interstitial carbon at the coincidence interface joining the (110) face of tetragonal MoSi<sub>2</sub> to the tantalum-terminated (0001) face of TaN in the WC structure, one solute atom per 0.71 nm², matched at 4:9 surface cells, rotated by 0.1°, TaN strained by 2.8% and 2.5%; r²SCAN (remark: not checked against measurements; an idealized interface, with no sites tried inside the TaN; a lower, rearranged form isn't counted; the host has moments that may be an artifact; the conductor would break within itself first); E<sub>seg</sub>,FS (interstitial site in bulk MoSi<sub>2</sub>, solute on the MoSi<sub>2</sub> fracture surface, negative if favourable) -4.33 eV
interstitial N at the coincidence interface of tetragonal MoSi2(110) with bcc Ta(110), one solute atom per 1.06 nm², matched at 3:7 surface cells, rotated by 24.7°, Ta strained by 1.4% and -3.1%; r²SCAN (remark: not checked against measurements; an idealized interface, with no sites tried inside the Ta; the conductor would break within itself first); E<sub>seg</sub>,FS (interstitial site in bulk MoSi<sub>2</sub>, solute on the MoSi<sub>2</sub> fracture surface, negative if favourable) -4.64 eV